First-principles data

[AM05] As2 In4 N1 P1 in P-4m2, tetragonal: calculated energy band gap = 0.0 eV
[DFT-PBEsol] NaBaHgSb in F-43m: calculated energy band gap = 0.8 eV
[DFT-r2SCAN] Ti8MoWNi6 in I4/mmm: calculated energy band gap = 0.0 eV
[DFT-HSE06] C3NH5I, sheet, on the lattice of C3NH5Br: calculated energy band gap = 4.6 eV
[OFR2] Co1 Pd2 Si4 Zr1 in Pm, monoclinic: calculated energy band gap = 0.0 eV
[DFT-r2SCAN] Cu1 Ga1 O1 Se1 in P3m1, trigonal, at 2.5 GPa: calculated energy band gap = 0.0 eV
[DFT-HSE06] MnGa2SbO8 in Cmmm, at 20 GPa (remark: doubtful): calculated energy band gap = 0.3 eV
[r2SCAN+D3(BJ)-ATM+SOC] Al4 W1 in I4/m, tetragonal: calculated energy band gap = 0.0 eV
[DFT-PBEsol] Ca4 Ga1 Ni4 in C2/m, monoclinic: calculated energy band gap = 0.0 eV
[PBEsol+DMFT] Ta2Mn3Al in Cmmm, +2.4% biaxial strain in the (001) plane: calculated energy band gap = 0.0 eV
[DFT-r2SCAN] V6WPd in Pmmm: calculated energy band gap = 0.0 eV
[optB88-vdW] Po1 Yb1 in Fm-3m, cubic (remark: 4f levels left out): calculated energy band gap = 1.3 eV
[HSE12s] B1 Mg3 N3 in P4/mmm, tetragonal, +1.5% uniaxial strain along [001], other dimensions held: calculated energy band gap = 1.5 eV
[DFT-PBEsol] Cd3 S3 Te1 Zn1 in P3m1, trigonal, -1% uniaxial strain along [11-20]: calculated energy band gap = 0.0 eV
[LAK] Al4 Co3 Cu1 in P2/m, monoclinic, +3.6% uniaxial strain along [001]: calculated energy band gap = 0.0 eV
[DFT-PBEsol] Al4 Co1 Ru2 in R-3m, rhombohedral: calculated energy band gap = 0.0 eV